DFT results

1. Au$_4$Ag$_5$InSn$_2$ (space group P3m1), v$_{\mathrm{Au}}^{0}$ (site 1 of 4), supercell size: 48 atoms, reference: pure elements: r2SCAN defect formation energy 0.69 eV
2. TiAs (space group P213), (001) surface, 12.5 Å film: r2SCAN N(E) within ~0.4 eV of E$_F$ 0.554 states/eV per atom
3. Y$_8$GeSe$_3$S$_3$ (space group R$\bar{3}$m), S$_{\mathrm{i}}^{0}$, cell size N$_{atoms}$ = 30: HSE06 N(E) within ~0.4 eV of E$_F$ 0.332 states/eV per atom
4. BiSb$_3$Se$_4$Te$_2$ (space group Cm), freestanding sheet, 3-layer: r2SCAN+rVV10 (remark: doubtful) EA 4.76 eV
5. Ni$_2$AuIn (space group I$\bar{4}$m2): MACE-MPA-0 (machine-learned potential) compression modulus 135 GPa
6. V$_7$Sn (space group I4/mmm), Nb$_{\mathrm{V}}$ (8-fold site), 1 in every 28 substituted: PBEsol N(E) within ~0.4 eV of E$_F$ 1.206 states/eV per atom
7. Hf$_3$Zr$_2$Ge$_3$ (space group P6$_3$/mcm), Ga$_{\mathrm{Ge}}$, 1 in every 12 substituted: PBEsol substitution energy 0.63 eV
8. Rh2CoAl, (11-20) film, about 8 Å thick, with Ni for the outermost Al: PBEsol computed bandgap energy 0.00 eV
9. TiCoP (space group Pnma): OFR2 N(E) within ~0.4 eV of E$_F$ 0.461 states/eV per atom
10. Mg5Ag2Zn (space group Pbam), neutral Ag vacancy, 32-atom cell: r2SCAN N(E) within ~0.4 eV of E$_F$ 0.283 states/eV per atom
11. CuPtF$_6$ (space group R$\bar{3}$), vanadium on the Pt site, 1 in every 4 substituted: WC N(E) within ~0.4 eV of E$_F$ 0.343 states/eV per atom, spin polarisation near the Fermi level -79.89 %, M$_{tot}$ per cell 3 μ_B, largest atomic spin magnetic moment 0.591 μ_B
12. Bi$_4$Te$_4$SO (space group P2/m): SCAN+rVV10 (remark: doubtful: the cell and its end members may not have kept one structure) mixing energy relative to Bi$_2$Te$_2$S and Bi$_2$Te$_2$O in the R$\bar{3}$m structure 22.03 meV per atom
13. thortveitite-type Mn$_2$P$_2$O$_7$ (space group C2/m), Bi$_{\mathrm{Mn}}$, 1 in every 8 substituted: r2SCAN (remark: not the ground state) substitution energy 3.64 eV
14. cubic SnO$_2$ (space group Pa$\bar{3}$): DD-RSH-CAM computed largest energy gap near the Fermi level 3.608 eV, computed energy of the lowest unoccupied state relative to the highest occupied state 3.608 eV [measured: SnO2 (P42/mnm): band gap = 3.6 eV (n-type)]
15. (100)-oriented Ir$_2$Ni$_8$Zn surface (space group C2/m), film 12.2 angstroms in thickness: PBEsol WF 4.94 eV
16. (001)-oriented CsAlSe$_2$ surface (space group C2/c), film 11.1 angstroms in thickness: r2SCAN EA 2.32 eV
17. W$_2$SSe$_3$ (space group Imm2): B1WC computed largest energy gap near the Fermi level 1.758 eV, computed energy of the lowest unoccupied state relative to the highest occupied state 1.758 eV
18. InBP$_2$ (space group P3m1): PET-OMat-S (machine-learned potential) formation energy from the elements 0.13 eV/atom
19. CdGeTeO$_6$ (space group P312): PBEsol (remark: without LO-TO splitting) highest phonon wavenumber at q = 0 (without LO–TO splitting) 684 1/cm
20. (11$\bar{2}$0)-oriented AuCu$_2$InSn$_4$ surface (space group P$\bar{3}$m1), film 10.8 angstroms in thickness: BEEF-vdW WF 4.46 eV
21. (001)-oriented perovskite InCrO$_3$ surface, film 10.3 angstroms in thickness: r2SCAN+rVV10 (remark: not the ground state) largest atomic spin magnetic moment 2.544 μ_B
22. Mg$_3$MnN$_3$ (space group P3): LDA+U largest atomic spin magnetic moment 2.094 μ_B
23. PtB (space group P-3m1), (11-20) surface, 7.7 Å film: r2SCAN average distance from each atom to its closest neighbor 2.007 Å, film thickness (nucleus to nucleus) 6.051 Å, shortest interatomic distance d$_{min}$ 1.893 Å
24. Mg2La2ZnCdIn2 (space group P-4m2): rev-vdW-DF2 (remark: doubtful: it includes the strain energy of another functional's geometry) mixing energy relative to MgLaZnIn and MgLaCdIn in the F$\bar{4}$3m structure -1.446 meV per atom